Calculations on Sn substituting for V in B2 VRu [Pm-3m] (1 in 16) with DFT-PBEsol yield a substitution energy E_sub of 0.20 eV. Calculations on Mn substituting for Co in NaYCo4O8 [F-43m] (1 in 8) with DFT-PBEsol yield a lattice parameter a of 8.355 Å, an average distance from the impurity site to the 6 nearest atoms of 1.933 Å and a relative change in mean atomic volume of 0.841 %.